Calculated properties

non-crystalline SiO2 with 1 mol of OH per 6 mol of Si (simulation cell Si36O75H6), reaction Si-O + H2O → Si-OH + H-O of one molecule with one Si-O bond, a single typical 1.62 Å bond between the attacked Si (bound to 4 O) and the leaving O (bound to 2 Si, bond angle 142°) by r2SCAN on r2SCAN+rVV10 geometries (remark: not checked against measurements; the glass is a bond-switching model) => initial-state energy (molecule next to the bond) referenced to the free gas and the bare glass -0.57 eV
gas-phase reaction AsMe2F → AsMe2 + F by a collision-limit estimate on PBE0-D3(BJ) (remark: not checked against measurements) => log10 of an upper bound on the high-pressure rate constant in s⁻¹ at 200 °C -31.6, log10 of an upper bound on the high-pressure rate constant in s⁻¹ at 300 °C -23.2, log10 of an upper bound on the high-pressure rate constant in s⁻¹ at 400 °C -17.2
reaction of Zr(OH)3(OSi(OH)3) with HF in water to yield SiF(OH)3 and Zr(OH)4, un-ionized molecules at 1 M in pure water, without explicit solvation by PBE0-D3(BJ)/SMD//B3LYP-D4 (remark: checked against only a few measurements; the continuum hydrates HF too weakly) => change in Gibbs energy on reaction at 25 °C -19.5 kJ/mol
bare (0001)-oriented cobalt surface, ordered monolayer of the amine C12H27N (R-NH2 → RNH2*, R = dodecyl), coverage 4.76 molecules nm⁻², 1 per surface cell by rev-vdW-DF2 (remark: not checked against measurements) => monolayer formation energy per molecule from the uncoated substrate and the vapor (negative values favorable) -1.70 eV, monolayer formation energy per unit area from the uncoated surface and the gas (negative if favourable) -8.1 eV/nm², WF of the uncoated surface 5.23 eV
Σ59 (553)[1-10] symmetric tilt grain boundary in diamond-cubic Si by PBEsol (remark: not checked against measurements; may depend on the cell's size) => excess energy of the grain boundary per unit area 0.371 J m⁻²
dried amorphous SiO2, with strained, exposed Si and 1.4 free OH per nm², surface Si atom (bonded to 4 O, and to N of the adsorbate; 1.4 Å below the adsorbate-free surface's top heavy atom) beside intact adsorbed Hf(NEtMe)4, coverage 0.69 per nm² by r2SCAN on r2SCAN+rVV10 geometries (remark: one small patch, and a learned potential made the glass; the surface is metastable, as it has a lower form; at best metastable, as a reacted form is lower) => ground-state q_Bader(Si) 3.19 e, Bader charge of Si with the core hole (hole charge included) 3.20 e
gallium zinc oxide (amorphous, 5 Ga per 1 Zn), pristine, quenched model 1 by HSE06 ΔSCF on r2SCAN geometries (remark: such values missed their lab check; a learned potential made the glass) => change in mean [BE(O 1s) − BE(Ga 2p)] vs. crystalline β-Ga2O3 -0.13 eV, Δ[E_B(O 1s) − E_B(Zn 2p)] (mean binding energies, relative to crystalline ZnO) 0.02 eV
monoclinic ZnGaInO4 (space group No. 10), tungsten incorporated on the indium sublattice paired with a zinc vacancy defect, cations ordered, energetically most favourable configuration at each charge by DD-r2SCAN (remark: not checked against measurements) => V_rel (q = 0) -3.9 Å3
dissociative ionization of gaseous Co(CO)2(NO) to Co(CO)2⁺ + NO + 2e⁻ by electron impact by PBE0-D3(BJ)//ωB97X-D3(BJ) (remark: not checked against measurements) => 0 K thermochemical limit for the reaction 8.65 eV
S_Si in IrSi(011) (Si termination, depth 4.5 Å), lattice parameters b < a < c by RPBE on rescaled rev-vdW-DF2 geometries (remark: the same calculation in rev-vdW-DF2 missed its lab check on pure metals; a whole plane shifted sideways, so it may depend on the slab's size) => substitution energy of S for Si (S referenced to gas-phase H2S minus H2, Si to solid Si) 2.14 eV
NO on Al/Co-terminated CoAl(110) by r2SCAN+rVV10//rev-vdW-DF2 (remark: the same calculation in rev-vdW-DF2 missed its lab check; the slab's lower magnetic state isn't used) => adsorption energy (negative values indicate binding) -2.72 eV, energy of formation from NH3(g), H2O(g) and H2(g) 1.74 eV
lone iridium adatom at an A step on Ir(111) whose edge has aluminum in every second site by r2SCAN+rVV10 (remark: this method missed its lab check on barriers; the adatom is metastable, as it's lower once it enters or rearranges the surface; the added element's arrangement is assumed) => activation energy for adatom hopping on the upper terrace 0.326 eV, migration barrier along the step bottom, by hopping 1.276 eV, hopping barrier for interlayer transport down the step, measured from the upper-edge site 1.067 eV, Schwoebel barrier for hopping over the step edge (descent saddle less terrace saddle) 0.063 eV, step-descent barrier by exchange, from the upper step edge 0.140 eV, Ehrlich–Schwoebel barrier for exchange (step-descent saddle energy minus terrace saddle energy) -0.864 eV
La-substituted polar orthorhombic Hf0.75Zr0.25O2 with La on 6.25% of cation sites and 1.56% of the O sites vacant to compensate it, 0 GPa, Hf23Zr7La2O63 quasirandom supercell, single configuration, single domain, 1-axis on the long axis, 3-axis on the polarization vector as defined from cubic fluorite by PBEsol (remark: not checked against measurements) => C44 83 GPa, C55 78 GPa, C66 111 GPa
free-standing (111) slab of nonpolar orthorhombic (Pbcn) Hf0.5Zr0.5O2 with 4 cation layers, bare slab with cations ordered in alternating Hf and Zr planes, Miller indices for a 4.9 × 5.7 × 5.2 Å cell by r2SCAN+rVV10 (remark: not checked against measurements; it may have no barrier to the lower form; only metastable) => effective coordination number (ECoN) of cation layer 1 from the higher-vacuum-level surface 4.9, effective coordination number (ECoN) of cation layer 2 from the higher-vacuum-level surface 5.8, effective coordination number (ECoN) of cation layer 3 from the higher-vacuum-level surface 5.8, effective coordination number (ECoN) of cation layer 4 from the higher-vacuum-level surface 4.9
reaction WF6(g) → WF5(g) + F(g) by PBE0-D3(BJ)//ωB97X-D3(BJ) (remark: not checked against measurements) => bond dissociation energy at 0 K 4.95 eV
tetragonal Al3Ti (space group No. 139), nitrogen trapped by the titanium vacancy, N coordinated by 4 Al and 1 Ti, vacancy formation energy included, N referenced to N2 gas and removed Ti to elemental Ti by RPBE on rescaled r2SCAN geometries (remark: not checked against measurements) => dissolution energy neglecting zero-point vibrations 1.93 eV, dissolution energy with r2SCAN zero-point correction 1.94 eV
bare W(110), reaction Ru(EtCp)2 → C14H17Ru* + H* (by C-H scission; Ru(EtCp)2 = bis(ethylcyclopentadienyl)ruthenium) at a full inhibitor layer of trimethoxy(propyl)silane (bound by Si(nPr)(OMe)3 → SiC5H13O2* + CH2O* + ½ H2; 2.0 per nm²), less one molecule per cell,, 1.48 nm² cell, gas at 10 Pa by transition-state theory on r2SCAN+rVV10 (remark: not checked against measurements; the reference layer relaxed to a lower form; with estimated vibrations) => log10 of the net turnover frequency in s⁻¹ at 150 °C, neglecting competing reactions 4.2, log10 of the net turnover frequency in s⁻¹ at 250 °C, neglecting competing reactions 4.1, log10 of the net turnover frequency in s⁻¹ at 350 °C, neglecting competing reactions 4.1
the reaction Co(EtCp)2(g) + 2 SiH3CH3(g) → CoSi2(s) + 2 cyclo[C(CHCH3)CHCHCHCH](g) + C2H4(g) + 5 H2(g) by ωB97M(2) with measured sublimation enthalpies and rev-vdW-DF2's formation energy of the solid (remark: the same calculation in ωB97M-V missed its lab check) => ΔH_298K for the reaction 3.37 eV
e + GaHI → H + GaI+ + 2e (dissociative ionization, gas phase) by r2SCAN-D4//ωB97X-D3(BJ) (remark: not checked against measurements) => 0 K thermochemical limit for the reaction 10.26 eV
dimerized Ge(100) slab (2×1 reconstruction, one terminal H per dimer atom), band of the Ge-H stretch of GeH bonded to three Ge (4 modes per cell) at the reacting site before the step Ge-H* + Hf(NMe2)4 → Ge-Hf(NMe2)3* + HNMe2, computational cell 1.3 nm² in area by rev-vdW-DF2 => ω_harm (intensity-weighted mean) 1965 1/cm
a-InGaZnO (In:Ga:Zn = 4:2:3), O atom (bonded to 2 In and 1 Ga; 3.39 Å from the defect) at interstitial H (charge -1; as H on metal; nearest metals In at 1.8 Å, In at 2.2 Å, Zn at 2.4 Å, In at 2.5 Å and In at 3.1 Å) by HSE06 on r2SCAN geometries (remark: such values missed their lab check; a learned potential made the glass; usually not the lowest form at this charge) => ¹⁷O QCC (C_Q) 4.68 MHz
KTaO3 in its perovskite form, film orientation (001), biaxial strain +2%, space group Amm2 (No. 38), pseudocubic frame with a ≤ b by r2SCAN+rVV10 (remark: this method missed its lab check; the cell is polar, so this may be a frozen ferroelectric's response; r2SCAN+rVV10 missed a lab check of how strain shifts anatase's soft mode; the soft mode is very sensitive to the pseudopotentials) => frequency of the soft mode polarized along a 193 1/cm, soft phonon frequency for polarization along b 193 1/cm, soft-mode wavenumber along c 166 1/cm, soft-mode dielectric strength normalised to the sum over all polar phonons (E ∥ a) 0.45, Δε_soft/ε_ion along b 0.46, relative contribution of the soft mode to the lattice dielectric constant along c 0.27
Ru (0001), bare, bis(ethylcyclopentadienyl)ruthenium adsorbed on a full inhibitor layer of butylamine (bound by BuNH2 → C4H10N* + ½ H2; 2.5 per nm²), less one molecule per cell,, 1.57 nm² of surface per supercell by transition-state theory on r2SCAN+rVV10 (remark: not checked against measurements; with estimated vibrations) => activation energy of non-dissociative desorption at 250 °C (Arrhenius) 1.82 eV, log10 of the prefactor of molecular desorption in s⁻¹ at 250 °C 18.5, log10(k_des/s⁻¹) for molecular desorption at 150 °C -3.2, log10(k_des/s⁻¹) for molecular desorption at 250 °C 0.9, log10(k_des/s⁻¹) for molecular desorption at 350 °C 3.7
indium gallium oxide (amorphous, 1 In per 2 Ga), In atom (neighbours O at 2.08, 2.09, 2.21, 2.27, 2.27 and 2.41 Å; nearest metal Ga at 3.09 Å; 4.67 Å from the defect) at an O vacancy (charge +1; the missing O was bonded to 1 In and 2 Ga; nearest metals In at 2.1 Å, Ga at 2.3 Å, Ga at 2.4 Å, In at 3.1 Å and Ga at 3.5 Å) by r2SCAN (remark: not checked against measurements; a learned potential made the glass; this method's Ga and In couplings were 30 to 70% too small in two measured radicals; the isotropic part lacks core polarization; this form is never the stable one in HSE06) => a_iso(¹¹⁵In) 83.6 MHz, smallest-magnitude eigenvalue of the In-115 hyperfine matrix 82.2 MHz, second-strongest principal hyperfine coupling to the indium-115 nucleus 82.8 MHz, largest-magnitude principal value of the ¹¹⁵In hyperfine tensor 85.6 MHz